{"formula": "Ge", "sg": "Fd-3m", "case": "primary knock-on germanium atom, bonded to 4 Ge, 144-atom cell at 0 K, kicked about 3° off [100], 52° from pointing at a bonded neighbour, on a line that passes 1.9 Å from the Ge atom 1.5 Å ahead, one trajectory after a recoil of 17.2 eV", "xc": "r²SCAN molecular dynamics", "kinetic energy of the primary knock-on atom at 663.73 fs [eV]": 0.25}
{"formula": "reaction Rh(hfac)(CO)2* + O* → Rh(hfac)(CO)* + CO2* on Rh(111)", "case": "hfac: hexafluoroacetylacetonate", "xc": "harmonic transition-state theory on RPBE//rev-vdW-DF2", "remark": "the saddle is only one stage's, and another may be higher; DFT didn't follow the whole path", "log10 of the site-normalized forward rate constant in s⁻¹ at unit coverages, 200 °C": -2.2, "log10 of the site-normalized forward rate constant in s⁻¹ at unit coverages, 300 °C": 0.4, "log10 of the site-normalized forward rate constant in s⁻¹ at unit coverages, 400 °C": 2.3, "log10(k_rev/s⁻¹) at 300 °C, per site at unit coverages": 0.1}
{"formula": "MoO(OH)Cl2 adsorbed on Si-terminated hexagonal MoSi2(10-11)", "xc": "rev-vdW-DF2", "remark": "some starts fell apart, so it may be short-lived", "q_Bader(ads) [e]": -1.88, "adsorption-induced work function change at a coverage of one adsorbate per 1.07 nm² [eV]": 0.10, "highest harmonic vibrational frequency of the adsorbate [cm^-1]": 3475}
{"formula": "otherwise H-passivated (110) surface of Si", "case": "band of the torsion of SiH bonded to Si (mixed with the bend of H bonded to two Si; one mode per cell) at the reacting site after the step SiH2Cl* → SiH* + HCl(g) (at two bonded surface atoms (Si-SiH2Cl and Si-H)), 1.3 nm² cell", "xc": "GGA-PBEsol", "remark": "the product may have lower forms", "harmonic vibrational frequency [cm^-1]": 478}
{"formula": "reaction 3 Al3Ti(s) + Al(CH3)3(g) → 3 TiC(s) + 10 Al(s) + 9/2 H2(g)", "xc": "optB88-vdW//rev-vdW-DF2", "remark": "this method missed its lab check, putting depositions too far uphill", "ΔE_elec of reaction [eV]": 0.29, "free energy of reaction, ΔG_r, at 200 °C and a partial pressure of 1 bar for each gas [eV]": -2.22, "free energy of reaction, ΔG_r, at 300 °C and a partial pressure of 1 bar for each gas [eV]": -2.57, "free energy of reaction, ΔG_r, at 400 °C and a partial pressure of 1 bar for each gas [eV]": -2.92}
{"formula": "freestanding (100)-oriented tetragonal Hf0.5Zr0.5O2 (P42/nmc) thin film with a thickness of 8 cation layers", "case": "indexed on a 3.6 × 3.6 × 5.2 Å cell, Hf and Zr in alternate planes, with 5 H2O taken up on each face per 37 Å² cell", "xc": "r²SCAN+rVV10", "remark": "not checked against measurements; some molecules are loosely bound and turn easily; sensitive to the arrangement of H", "bond length averaged over cation layer 7 counting inward from the surface with the higher vacuum level E_vac [Å]": 2.162, "bond length averaged over cation layer 8 counting inward from the surface with the higher vacuum level E_vac [Å]": 2.114}
{"formula": "amorphous InGaZnO4 (cooled at 270 K/ps)", "case": "In atom (with a share of the trapped electrons; neighbours O at 2.10, 2.13, 2.31 and 2.34 Å; nearest metal Zn at 2.85 Å; 2.83 Å from the defect) at interstitial H (charge -1; as a hydroxyl; nearest metals Zn at 2.5 Å, Ga at 2.6 Å, Zn at 2.6 Å, Ga at 2.8 Å and In at 2.8 Å)", "xc": "LAK ΔSCF on r²SCAN geometries", "remark": "not checked against measurements; a learned potential made the glass; it may ionize in a larger cell; metals trap two of the electrons, and in HSE06 such forms are almost never as stable as charge +1; without the cell's charged background, about 0.2 eV higher per unit of positive charge", "In 3d core-level binding energy shift relative to the In average in the defect-free film [eV]": -0.76}
{"formula": "a-InGaZnO (In:Ga:Zn = 1:1:2)", "case": "O atom (bonded to 2 In and 2 Zn; 2.70 Å from the defect) at an O vacancy holding one H (charge +1; as H on metal; the missing O was bonded to 3 In and 1 Zn; nearest metals Zn at 1.9 Å, In at 2.2 Å, In at 2.3 Å, In at 2.7 Å and Zn at 3.6 Å)", "xc": "LAK on r²SCAN geometries", "remark": "such values missed their lab check; a learned potential made the glass; includes a lasting rearrangement of the glass", "¹⁷O quadrupole coupling C_Q (eQV_zz/h) [MHz]": 1.82}
{"formula": "gas-phase ion-pair formation e⁻ + n-C4H10 → CH3CHCH2CH3⁺ + H⁻ + e⁻", "case": "parent molecule: butane", "xc": "ωB97M-V//ωB97X-D3(BJ)", "remark": "not checked against measurements", "thermochemical reaction threshold ΔE(0 K) [eV]": 10.47}
{"formula": "amorphous Si2N2O slab bearing NH2 (1.7 nm⁻²), OH (3.4 nm⁻²) and NH (3.4 nm⁻²)", "case": "inhibitor layer of (dimethylamino)trimethylsilane (bound by SiMe3(NMe2) + H* → SiC3H9* + C2H7N), 1.18 nm² cell", "xc": "rev-vdW-DF2//r²SCAN+rVV10", "remark": "r2SCAN+rVV10 missed its lab check on layers' densities and losses; one patch of a glass that a learned potential made; the slab has a lower form", "saturation coverage θ_sat (filled until no sites remain or further molecules gain over 0.6 eV less than the first) [molecules per nm²]": 2.5}
{"formula": "Pb", "sg": "Fm-3m", "case": "r2SCAN structure", "xc": "r²SCAN with spin–orbit coupling + Boltzmann transport with a constant relaxation time", "remark": "the same calculation in r2SCAN missed its lab check on Hall coefficients for a constant mean free path; the mean Hall coefficient's sign depends on the scattering that is assumed", "ordinary Hall coefficient R_0 in the weak-field limit at 295 K (negative for electron-like carriers) [×10⁻¹⁰ m³/C]": -0.175}
{"formula": "isolated Fe⁰–I⁰ atom pair", "case": "lowest electronic state found, spin-unrestricted", "xc": "scalar-relativistic r²SCAN", "⟨S²⟩ value at R = 0.3 Å": 0.76, "⟨S²⟩ value at R = 0.35 Å": 8.76, "⟨S²⟩ value at R = 0.4 Å": 0.76, "⟨S²⟩ value at R = 0.45 Å": 0.76, "⟨S²⟩ value at R = 0.5 Å": 0.76, "⟨S²⟩ value at R = 0.6 Å": 0.76}
{"formula": "gaseous Rh(NH3)", "case": "name: amminerhodium", "xc": "PBE0-D3(BJ)//ωB97X-D3(BJ)", "remark": "not checked against measurements", "vertical IE [eV]": 5.95, "adiabatic IE [eV]": 5.97}
{"formula": "ZB InAs", "case": "substitutional Te on the As site, with the pure elements as reservoirs", "xc": "rev-vdW-DF2 with HSE06 band edges", "remark": "not checked against measurements", "E_form (E_F at midgap) [eV]": -0.29, "most stable charge state with the Fermi level at midgap [e]": 1}
{"formula": "RbGa7", "sg": "R-3m", "case": "r2SCAN structure", "xc": "HSE06 + Boltzmann transport with a constant relaxation time", "remark": "the same calculation in r2SCAN missed its lab check on Hall coefficients for a constant mean free path; a component's sign depends on the scattering that is assumed; so anisotropic that a polycrystal's value can lie far from the mean", "initial slope dρ_H/dB of the ordinary Hall resistivity for B ∥ a at 295 K (negative if electron-like) [×10⁻¹⁰ m³/C]": -35.3, "low-field ordinary Hall coefficient R_H at 295 K for B ∥ c [×10⁻¹⁰ m³/C]": 24.4, "orientationally averaged weak-field ordinary Hall coefficient at 295 K [×10⁻¹⁰ m³/C]": -15.4}
{"formula": "(110) surface of ZnF2", "case": "ligand transfer F* + AlCl(CH3)2 → Cl* + AlF(CH3)2, which hands Cl to a top Zn atom (originally bonded to 5 F), 1.65 nm² cell", "xc": "RPBE//r²SCAN+rVV10", "remark": "r2SCAN+rVV10 missed its lab check on barriers; a higher saddle may lie on the way; a lower path may exist", "E(TS) − E(adsorbed state) [eV]": 0.40, "TS energy relative to separated reactants [eV]": 0.11, "E_a,rev (from the adsorbed products) [eV]": 0.04}
{"formula": "RuAl(110) with a terrace F coverage of 1.0 nm⁻²", "case": "etch step *AlF + *F → AlF2(g) (the Al is an adatom, and takes F from the terrace), 1.00 nm² cell", "xc": "rev-vdW-DF2//r²SCAN+rVV10", "remark": "not checked against measurements; its electronic state is in doubt; r2SCAN+rVV10's magnetism here may be an artefact; the open-shell product is less sure", "highest overall barrier between any state and a later state, with the desorption step counted [eV]": 3.17}
{"formula": "Sr-deficient SrTiO3 perovskite (1 Sr vacancy and 2 H on interstitial sites per 4 f.u.)", "case": "lowest arrangement found, stress-free, space group Cm, pseudocubic axes a ≤ b ≤ c", "xc": "GGA-PBEsol", "remark": "the same calculation in r2SCAN+rVV10 missed its lab check; the cell is polar, so this may be a frozen ferroelectric's response; omits the quantum motion that keeps real SrTiO3 non-polar", "soft phonon frequency for polarization along a [cm^-1]": 112, "frequency of the soft mode polarized along b [cm^-1]": 90, "soft-mode frequency along the c axis [cm^-1]": 69, "soft-mode fraction of the ionic dielectric constant along a": 0.17, "soft-mode fraction of the ionic dielectric tensor component ε_ion,bb": 0.14, "soft-mode dielectric strength normalised to the sum over all polar phonons (E ∥ c)": 0.14}
{"formula": "aqueous equilibrium [Hf(H2O)8]⁴⁺ + F⁻ ⇌ [HfF(H2O)7]³⁺ + H2O", "xc": "PBE0-D3(BJ)/SMD//B3LYP-D4 with 12 explicit outer waters", "remark": "the same calculation in ωB97M-V/SMD missed its lab check; the method's mean absolute error on like measurements is 2.2 log units", "log10 K_assoc at T = 25 °C": 9.6}
{"formula": "isolated slab with 5 metal-atom layers built from bulk ferroelectric Pca21 ZrO2 in the (111) orientation", "case": "polar axis c, with 2 × (OH⁻ added on the positive face and H⁺ added on the negative face) per 46 Å² cell", "xc": "r²SCAN+rVV10", "remark": "not checked against measurements", "effective coordination number (ECN) in cation layer 1, counting from the positively polarised face": 5.9, "effective coordination number (ECN) in cation layer 2, counting from the positively polarised face": 6.7, "effective coordination number (ECN) in cation layer 3, counting from the positively polarised face": 6.8, "effective coordination number (ECN) in cation layer 4, counting from the positively polarised face": 6.7, "effective coordination number (ECN) in cation layer 5, counting from the positively polarised face": 5.9}
{"formula": "dissociation of gas-phase AlCl(NH3) on electron capture into neutral Cl and a loose fragment complex of overall formula Al(NH3)⁻", "xc": "CCSD(T)//ωB97X-D3(BJ)", "remark": "not checked against measurements", "thermochemical reaction threshold ΔE(0 K) [eV]": 4.99}
{"formula": "reaction CuCl* + H* → Cu* + HCl* on Al-terminated θ-CuAl2(001)", "xc": "harmonic transition-state theory on RPBE//rev-vdW-DF2", "remark": "the surface itself rearranges", "log10(k_rev/s⁻¹) at 300 °C, per site at unit coverages": 12.7}
{"formula": "the reaction Ru(cymene)(tmm)* → Ru(cyclo[C(CH(CH3)2)CHCHC(CH2)CHCH])(tmm)* + H* on Ru(0001) precovered with 5.0 H per nm²", "case": "1.59 nm² cell, cymene: p-cymene, tmm: trimethylenemethane", "xc": "rev-vdW-DF2", "remark": "this method missed its lab check on clean surfaces' barriers; the search may have missed a lower arrangement of the layer; any barrier to entering the layer is left out", "transition-state energy referenced to the vapour-phase reactant [eV]": -1.37}
{"formula": "polar o-ZrO2 with 6.25% of the cations replaced by Sc and 1.56% of the O sites left vacant as compensation", "case": "(111) film at +3% biaxial strain, one quasi-random Zr30Sc2O63 cell", "xc": "LDA", "remark": "not checked against measurements; the polar phase is strongly distorted", "calculated energy band gap (counting any defect levels) [eV]": 3.5}
{"formula": "Si-Ge bond oxidation in an aqueous medium with H2O2 as the oxidizing agent (SiGe represented by a Si(GeH3)2(OH)-GeH3 cluster)", "case": "3 further explicit waters, etchant at 1 mol/L, multistep oxidation", "xc": "LC-ωPBE-D3(BJ)/SMD//B3LYP-D4", "remark": "this method missed its lab check; in ωB97M-V/SMD it lies below a neighboring minimum, so is no barrier from that side", "Gibbs free energy difference ΔG at 25 °C of transition state 1 (Si-O formation accompanied by H transfer) with respect to the sum of the isolated reactants [kJ/mol]": 80.1}
{"formula": "loss of one F atom from adsorbed AlH(CH3)2F to the Al/Ir-terminated IrAl(110) surface, leaving AlH(CH3)2* and F*", "xc": "r²SCAN+rVV10//rev-vdW-DF2", "remark": "the same calculation in rev-vdW-DF2 missed its lab check; a bond is so stretched that an adsorbate may be little more than its pieces", "activation energy (E_a) relative to the adsorbed reactant state [eV]": 1.40}
{"formula": "gaseous Rh(MeCp)(cod)", "case": "cod: 1,5-cyclooctadiene", "xc": "ωB97M-V//PBE0-D3(BJ)", "electronic ground-state spin multiplicity": 1}
{"formula": "1L-NbOI2 (NbOI2-type)", "case": "at -2% strain along the metal-oxygen chain axis with the other axis held, relaxed from a polar start", "xc": "LDA", "remark": "not checked against measurements; it has no polar well", "lattice constant along the metal-oxygen chain axis [Å]": 3.757, "lattice constant along the halogen-bridged axis [Å]": 7.402, "thickness d (outermost atomic plane to outermost atomic plane) [Å]": 4.54, "metal dimerization (long minus short metal-metal distance across the halogen bridges) [Å]": 1.242, "2D stress along the metal-oxygen chain axis (positive if tensile) [N/m]": -5.45, "2D stress along the halogen-bridged axis (positive if tensile) [N/m]": -0.04}
{"formula": "gaseous AlMe2(SMe)⁺", "case": "doublet, cation of: (methanethiolato)dimethylaluminium", "xc": "ωB97X-D3(BJ)", "zero point energy (ZPE) [eV]": 2.993}
{"formula": "the first transition state in the aqueous cleavage of the Si-O bond of Si(OH)-O at a bridgehead of the cage Si(OSiH2O)3SiH (a cluster model of SiO2) by HF with H3O⁺", "case": "3 further explicit waters, etchant at 1 mol/L, its parts already together, associative path; at this point: Si-F forms and H transfer", "xc": "ωB97M-V/SMD//B3LYP-D4", "WBI(Si–O_leaving)": 0.71, "intrinsic atomic orbital (IAO) charge on the Si center [e]": 1.90, "IAO-derived partial atomic charge on the O being displaced [e]": -1.00, "WBI(Si–F, forming)": 0.24}
{"formula": "samarium-doped HfO2, antipolar orthorhombic phase (Pbca), 18.8% of cation sites doped, 4.69% of oxygen sites vacant as compensation", "case": "stress-free, one quasi-random Hf26Sm6O61 cell", "xc": "r²SCAN", "remark": "not checked against measurements; the polar phase is strongly distorted; a more distorted form of the stress-free antipolar phase is lower", "energy referenced to the polar Pca21 structure [meV per formula unit]": 5.1}
{"formula": "gas-phase dissociative electron attachment e⁻ + InH(OiPr) → InH⁻ + OiPr", "xc": "CCSD(T)//ωB97X-D3(BJ)", "remark": "not checked against measurements", "thermochemical reaction threshold ΔE(0 K) [eV]": 1.65}